Computed values

1. low quartz (SiO2), As_Si-P_Si complex, charge -1, spin 1/2, about C1 symmetry, nucleus: O with 1 Si at 1.58 Å and 1 As at 2.07 Å, 2.07 Å from the atom with the most spin: DD-PBE0 on HSE06 geometries (remark: this charge is never the stable one) isotropic ¹⁷O HFCC -2.20 MHz, uniaxial hyperfine constant b of the oxygen-17 nucleus (A∥ = a + 2b) -9.35 MHz, spin-up minus spin-down electron count in the atom's Voronoi cell 0.052 electrons
2. monoclinic HfO2 (space group P21/c), Co on Hf's site, charge 0, spin 5/2, about C1 symmetry, nucleus: O with 1 Co at 1.85 Å and 2 Hf at 2.09 to 2.16 Å, 1.85 Å from the atom with the most spin: DD-PBE0 on HSE06 geometries (remark: a lower, rearranged state exists) isotropic ¹⁷O HFCC -17.5 MHz, uniaxial hyperfine constant b of the oxygen-17 nucleus (A∥ = a + 2b) 3.73 MHz, ¹⁷O C_Q -1.85 MHz, spin-up minus spin-down electron count in the atom's Voronoi cell 0.323 electrons